{"compound": "ordered Rb0.25K0.5Na0.25I", "space_group": "P2/m", "method": "PET-MAD-S 1.6 (machine-learned potential)", "shear modulus (Hill average) [GPa]": 7.28, "Young's modulus (Hill average) [GPa]": 18.36, "Poisson's ratio (Hill average)": 0.261, "longitudinal speed of sound in a polycrystal [km/s]": 2.594, "transverse speed of sound in a polycrystal [km/s]": 1.474, "elastic Debye temperature [K]": 139.2}
{"compound": "Ca4YScS6", "space_group": "C2/m", "method": "MACE-MPA-0 (machine-learned potential)", "shear modulus (Hill average) [GPa]": 44.49, "Young's modulus (Hill average) [GPa]": 108.5, "Poisson's ratio (Hill average)": 0.219, "longitudinal speed of sound in a polycrystal [km/s]": 6.334, "transverse speed of sound in a polycrystal [km/s]": 3.800, "elastic Debye temperature [K]": 447.6}
{"compound": "CdAlPSe", "space_group": "R3m", "method": "PET-OMAD-S (machine-learned potential)", "shear modulus (Hill average) [GPa]": 28.58, "Young's modulus (Hill average) [GPa]": 74.95, "elastic constant C11 [GPa]": 105.8, "elastic constant C12 [GPa]": 44.61, "elastic constant C13 [GPa]": 41.71, "elastic constant C33 [GPa]": 130.7}
{"compound": "Zr6PtIn", "space_group": "Pm-3", "method": "PET-MAD-S 1.6 (machine-learned potential)", "shear modulus (Hill average) [GPa]": 40.06, "Young's modulus (Hill average) [GPa]": 105.9, "elastic constant C11 [GPa]": 178.7, "elastic constant C12 [GPa]": 59.40, "elastic constant C44 [GPa]": 30.55, "Poisson's ratio (Hill average)": 0.322}
{"compound": "Hg3Zn3S4Se2", "space_group": "P3m1", "method": "Stillinger-Weber (force field)", "shear modulus (Hill average) [GPa]": 27.54, "Young's modulus (Hill average) [GPa]": 73.55, "elastic constant C11 [GPa]": 114.2, "elastic constant C12 [GPa]": 56.43, "elastic constant C13 [GPa]": 52.55, "elastic constant C33 [GPa]": 117.5}
{"compound": "BaCaOS", "space_group": "P63mc", "method": "DFT (PBEsol)", "shear modulus (Hill average) [GPa]": 18.91, "Young's modulus (Hill average) [GPa]": 50.66, "elastic constant C11 [GPa]": 77.26, "elastic constant C12 [GPa]": 41.13, "elastic constant C13 [GPa]": 43.23}
{"compound": "ordered Al0.25In0.75Se", "space_group": "Pm-3m", "method": "PET-OMat-S (machine-learned potential)", "shear modulus (Hill average) [GPa]": 17.83, "Young's modulus (Hill average) [GPa]": 48.82, "elastic constant C11 [GPa]": 83.61, "elastic constant C12 [GPa]": 51.27, "elastic constant C44 [GPa]": 19.04, "Poisson's ratio (Hill average)": 0.369}
{"compound": "CaTlInBr3Cl", "space_group": "Cm", "method": "PET-OMAD-S (machine-learned potential)", "shear modulus (Hill average) [GPa]": 6.41, "Young's modulus (Hill average) [GPa]": 16.09, "highest zone-centre vibration of the computed cell [cm⁻¹]": 231.1, "energy of mixing from CaTlInBr4 and CaTlInCl4 in the Cm structure [meV/atom]": 6.098, "Poisson's ratio (Hill average)": 0.255, "longitudinal speed of sound in a polycrystal [km/s]": 2.058}
{"compound": "In6As5Sb", "space_group": "P3m1", "method": "DFT (PBEsol)", "shear modulus (Hill average) [GPa]": 23.72, "Young's modulus (Hill average) [GPa]": 61.86, "elastic constant C11 [GPa]": 85.59, "elastic constant C12 [GPa]": 40.26, "elastic constant C13 [GPa]": 29.59, "elastic constant C33 [GPa]": 103.3}
{"compound": "KNa2Sb", "space_group": "R3m", "method": "DFT (PBEsol)", "shear modulus (Hill average) [GPa]": 8.23, "Young's modulus (Hill average) [GPa]": 20.19, "elastic constant C11 [GPa]": 39.77, "elastic constant C12 [GPa]": 11.96, "elastic constant C13 [GPa]": 2.37}
{"compound": "HfPb2GeO8", "space_group": "Cmm2", "method": "SevenNet-l3i5 (machine-learned potential)", "shear modulus (Hill average) [GPa]": 65.75, "Young's modulus (Hill average) [GPa]": 172.1, "Poisson's ratio (Hill average)": 0.309, "longitudinal speed of sound in a polycrystal [km/s]": 5.283, "transverse speed of sound in a polycrystal [km/s]": 2.778, "elastic Debye temperature [K]": 394.5}
{"compound": "Ti4AlN2S", "space_group": "P-6m2", "method": "MACE-MPA-0 (machine-learned potential)", "shear modulus (Hill average) [GPa]": 113.6, "Young's modulus (Hill average) [GPa]": 278.0, "elastic constant C11 [GPa]": 307.2, "elastic constant C12 [GPa]": 79.20, "elastic constant C13 [GPa]": 107.4, "elastic constant C33 [GPa]": 307.6}